## orthorhombic TaTiN2 (tantalum titanium nitride) (space group Pmn2_1, orthorhombic)
LAK results
remark: doubtful: it includes the strain energy of another functional's geometry
energy of formation: -1.10 eV per atom

## cubic Ba2ScZrO6 (barium scandium zirconium oxide) (space group Fm-3m, cubic)
DFT (LDA) results
bulk modulus: 153 GPa

## hexagonal ScZrN (scandium zirconium nitride) (space group P-6m2, hexagonal), biaxially strained by +0.75% in the (11-20) plane
DFT-HSE06 results
calculated band gap: 0.00 eV

## trigonal In2Ga2NAs3 (space group P3m1, trigonal)
DFT-r2SCAN results
density of states within about 0.2 eV of the Fermi level: 0.123 states/eV per atom

## Pb2CdSnTe4 (space group P4mm)
DFT-r2SCAN results
lowest optical phonon at the zone centre (negative if imaginary): -42.47 cm⁻¹

## orthorhombic FrRb3Br4 (francium rubidium bromide) (space group Cmmm, orthorhombic)
TM results
remark: doubtful: it includes the strain energy of another functional's geometry
energy of formation: -1.91 eV per atom

## LaCo4Al3 (space group R-3m)
DFT-HSE06 results
lowest optical phonon at the zone centre (negative if imaginary): 70.30 cm⁻¹

## orthorhombic intermetallic Zr4LiCu (space group Cmmm, orthorhombic)
DFT-PBEsol results
energy of formation: 0.00 eV per atom